DFT results

The band of the Si-O stretch of OH bonded to Si (mixed with the motion of the slab's own bonds; one mode per cell) on (111) face of silicon with one OH grafted onto each outermost silicon atom (cell area 1.2 nm²) was studied in GGA-PBEsol (remark: not checked against measurements; an idealized termination), where its IR band intensity per simulation cell (electric field along the surface normal) equals 330 km/mol.
Within GGA-PBEsol, the band of the rock of CH3 bonded to Si (the highest in wavenumber of 3 such; 3 modes per cell) at the reacting site after the step O-H* + SiMe3Cl → O-SiMe3* + HCl on a-SiO2 surface at a coverage of 4.1 OH/nm² (cell area 1.5 nm²) (remark: not checked against measurements; one small patch, and a learned potential made the glass; the product may have lower forms) is found to have an IR band intensity per simulation cell (electric field along the surface normal) of 57 km/mol.